DFT results

Q: What does r²SCAN give for ruarsite (RuAsS) (#14)?
A: The mean distance from the S site to its 4 nearest neighbours is 2.340 Å.

Task: estimate the HSE06 result for MgZn5CdS7 (Cm).
Answer: mean distance from the S site to its 4 nearest neighbours 2.393 Å

Q: What does r²SCAN give for HgCdMgS3 (#8)?
A: The mean distance from the S site to its 4 nearest neighbours is 2.521 Å.

Q: What does PBEsol give for InHg2CuS4 (#8)?
A: The mean distance from the S site to its 4 nearest neighbours is 2.470 Å.